formula	space group	case	theory	remark	result
In-Ga-Zn oxide (amorphous, 2:1:2 metal atomic ratio)	-	O atom (bonded to 2 In and 2 Zn at 2.07 to 2.10 Å), quenched, defect-free, sample ID 2	HSE06 on r²SCAN geometries	such values missed their lab check; a learned potential made the glass	¹⁷O NMR quadrupolar coupling parameter C_Q -2.15 MHz
cubic nickel monoaluminide	Pm-3m	substitutional Ga impurity at the Ni site, chemical potentials bounded by the elemental phases or spontaneous vacancy formation, competing compounds not considered	optB86b-vdW on r²SCAN geometries	not checked against measurements	E_sol(Ga), Ni-rich, μ_Ga = E_bulk(Ga) 1.83 eV; E_sol(Ga), Al-rich, μ_Ga = E_bulk(Ga) 0.77 eV